DFT results

compound, space group, functional, energy of formation [eV/atom]
TiTaNbPd, F-43m, r2SCAN, -0.2
tetragonal La₅Ni₂Sn, I4/mcm, r2SCAN, -0.4
tetragonal PtSe, P4₂/m, r2SCAN, -0.4
hexagonal Ti₅GaSb₃, P6₃/mcm, r2SCAN, -0.6
rhombohedral Y₈PTe₃Se₃, R3̄m, r²SCAN+rVV10, -1.7
orthorhombic Ni₆AlB₂, Immm, r2SCAN, -0.3
CsPuSeF2, Cmcm, r²SCAN+rVV10, -3.0
triclinic Y₄NiCr₃O₁₂, P1̄, r²SCAN+U, -3.1
rhombohedral CdCr₂SnO₆, R3, r²SCAN+U, -2.0
orthorhombic GaPSe₄, P222, r²SCAN+rVV10, -0.3
rhombohedral Cs₃ZnMn₂Cl₉, R3m, r²SCAN+U+rVV10, -1.9
Tl2PaNpSe4, P2/m, r²SCAN+rVV10, -1.2
trigonal RbAgPbCl₆, P312, r²SCAN+rVV10, -1.2
orthorhombic MgCuIn₂, Cmcm, r2SCAN, -0.1
orthorhombic Ti₅Pd₆Zn, Immm, r2SCAN, -0.6
Sr2GaSn6, Amm2, r2SCAN, -0.3